DFT results

With r2SCAN, we obtain for CaNiY (Cmcm) a shear modulus of elasticity of 19 GPa and a Young's modulus of 48 GPa. Calculations on a Ni3Si (100)/Bi2O3 (10-1) stack with r²SCAN+rVV10 (remark: this method failed a lab check: work of separation) yield a work of separation of 1.21 J m⁻². With r2SCAN, we obtain for Al3Na7O8 (P-1) a ρ_calc of 2.68 g/cm^3, a decomposition energy (negative if stable) of -9 meV/atom and a cohesive energy of the solid of 4.65 eV/atom. With r²SCAN+rVV10, we obtain for a PbSe (100)/ZnTe (100) stack, lattice match 2 a work of separation of 0.607 J m⁻², a minimum interfacial distance of 2.49 Å and an interfacial dipole of -0.684 eV.